Calculated properties

the gas-phase ion-pair formation e⁻ + TiF2(NMe2) → TiF2⁺ + NMe2⁻ + e⁻ was studied in PBE0-D3(BJ)//ωB97X-D3(BJ) (remark: not checked against measurements), where its thermochemical reaction threshold ΔE(0 K) equals 11.07 eV.
Within r2SCAN, aluminum- and scandium-doped Pca2_1 ZrO2 with the two dopants on 6.25% and 6.25% of the cation sites respectively and 3.12% of the O sites vacant for charge compensation (stress-free, one quasi-random Zr28Al2Sc2O62 cell) (remark: not checked against measurements; the polar phase is strongly distorted; a more distorted form of the stress-free polar phase is lower) is found to have a bulk modulus (Voigt–Reuss–Hill average) of 182 GPa and a GH of 80 GPa.
the reaction BF* + H* → HF* + B* on Mo(111) was studied in harmonic transition-state theory on rev-vdW-DF2 (remark: this method missed its lab check on barriers; only an estimate, as no saddle converged), where its log10 k_fwd (s⁻¹ per site, unit coverages) at 200 °C equals -5.0, its log10 k_fwd (s⁻¹ per site, unit coverages) at 300 °C equals -1.9, its log10 k_fwd (s⁻¹ per site, unit coverages) at 400 °C equals 0.2 and its log10 of the reverse reaction rate per site in s⁻¹ at unit coverages and 300 °C equals 10.3.
Within BEEF-vdW on rescaled rev-vdW-DF2 geometries, substitutional S at the Ni site 0.2 Å below the Al/Ni-terminated NiAl(110) surface (S relaxes off the site) (remark: the same calculation in rev-vdW-DF2 missed its lab check on pure metals) is found to have a substitutional formation energy (S from H2S(g) − H2(g), Ni to ferromagnetic solid Ni) of -0.53 eV and a seg. energy (ref. like site at depth 4.2 Å, negative favors this site) of -3.18 eV.
oxygen vacancy (V_O) close to the interface between amorphous Al2O3 and amorphous In3GaZn2O8 (6.7 Å into the amorphous In3GaZn2O8 from interface 2, total charge 0, reaction: the O vacancy + H2 → 2 H on its cations) was studied in RPBE (remark: one path at one site in one model; an end point may not be fully relaxed; more than one step, with one saddle converged; not checked against measurements), where its reverse reaction barrier equals 0.59 eV.
The ligand transfer O* + BF3 → O-BF2* + F*, which hands F to a top In atom (originally bonded to 5 O) on clean In2O3(111) slab with the bixbyite structure (1.78 nm² cell) was studied in transition-state theory on RPBE//r2SCAN+rVV10 (remark: not checked against measurements; the ligand ends on another atom), where its base-10 logarithm of the forward rate constant in s⁻¹ at 150 °C, with the adsorbed state as the initial state equals 10.9, its base-10 logarithm of the forward rate constant in s⁻¹ at 250 °C, with the adsorbed state as the initial state equals 11.5 and its base-10 logarithm of the forward rate constant in s⁻¹ at 350 °C, with the adsorbed state as the initial state equals 11.8.
the gas-phase reaction Hf(CH3)2Cp2 + cyclo[OSiH2OSiH2OSiH2OSiH2] → Hf(OSiH2OSiH2OSiH2OSiH2CH3)(CH3)Cp2 (second reactant: a molecular model of a siloxane ring of four Si; surface modeled: silica) was studied in PBE0-D3(BJ)//ωB97X-D3(BJ) (remark: not checked against measurements), where its activation enthalpy ΔH‡ at 298 K for the singlet pathway from isolated reactants equals 64.6 kJ mol⁻¹.
Within r2SCAN, a Zn atom (bonded to 5 O; 3.71 Å from the defect) at interstitial H (charge -1; as H on metal; nearest metals Zn at 1.6 Å, Ga at 2.6 Å, Zn at 2.6 Å, Zn at 3.0 Å and Ga at 3.1 Å) in amorphous Ga-Zn mixed oxide with a molar Ga-to-Zn ratio of 1:1 (remark: such values missed their lab check; a learned potential made the glass; usually not the lowest form at this charge) is found to have a ⁶⁷Zn quadrupolar coupling constant C_Q of 15.3 MHz and a η (EFG) of 0.40.
the reaction WOF4* → WOF3* + F* on W(110) was studied in rev-vdW-DF2, where its tungsten-fluorine distance in the activated complex (bond being broken) equals 2.90 Å, its TS imaginary mode frequency with a frozen slab (absolute value) equals 78 cm^-1, its transition-state net Bader charge of the adsorbate equals -1.66 e and its zero-point energy correction to the forward activation energy equals -0.01 eV.
Within LDA on r2SCAN+rVV10 geometries, a free-standing (112) slab of tetragonal (P42/nmc) Hf0.5Zr0.5O2 with 8 cation layers (indexed on a 3.6 × 3.6 × 5.2 Å cell, Hf and Zr in alternate planes, at -3% biaxial strain, bare) (remark: not checked against measurements; the film left that phase as it relaxed, and what it became depends on the search) is found to have a surface excess energy per unit area, averaged over both sides and referenced to the equally strained crystal of 1.823 J/m2, an energy with respect to strain-free monoclinic bulk (P21/c) of 605.5 meV per cation and a magnitude of the vacuum potential step across the slab of 0.00 eV.
Within rev-vdW-DF2 on r2SCAN+rVV10 geometries, the reaction Si-C + H2 → Si-H + H-C of one molecule with one Si-C bond in amorphous SiBCN containing 8 atomic percent hydrogen (modeled as Si28B24N54C8H10) (at one 1.82 Å bond picked for a low transition state, with the attacked Si bonded to 3 N and 1 C, and the leaving C to 1 B and 2 Si at angles of 106° and 133° to the bond) (remark: barely checked against measurements; the glass is a bond-switching model; other bonds change too; this glass's gap and easiest reactions may be those of defects; probably about 0.2 eV too low, to judge by coupled cluster on molecules; the attacked bond doesn't fully break; counted from a lower form of the glass) is found to have an energy of the transition state with respect to the separated reactants (free molecule and glass) of 1.35 eV.
The ligand transfer F* + SiCl2(CH3)2 → Cl* + SiFCl(CH3)2, which hands Cl to a top Zr atom (originally bonded to 5 F and 3 O) on fluorinated (-111) surface of monoclinic ZrO2 with 18.0 F atoms per nm² (1.33 nm² cell) was studied in transition-state theory on ωB97M-V//r2SCAN+rVV10 (remark: r2SCAN+rVV10 missed its lab check on barriers; the products lie above the transition state; the starting site has a lower form; the surface is metastable, as it has a lower form), where its log10 of the rate in s⁻¹ at which a free site reacts over the barrier with the gas at 1 Torr, 150 °C equals -6.9, its log10 of the rate in s⁻¹ at which a free site reacts over the barrier with the gas at 1 Torr, 250 °C equals -5.6, its log10 of the rate in s⁻¹ at which a free site reacts over the barrier with the gas at 1 Torr, 350 °C equals -4.6, its base-10 logarithm of the forward rate constant in s⁻¹ at 150 °C, with the adsorbed state as the initial state equals -1.8, its base-10 logarithm of the forward rate constant in s⁻¹ at 250 °C, with the adsorbed state as the initial state equals 0.7 and its base-10 logarithm of the forward rate constant in s⁻¹ at 350 °C, with the adsorbed state as the initial state equals 2.4.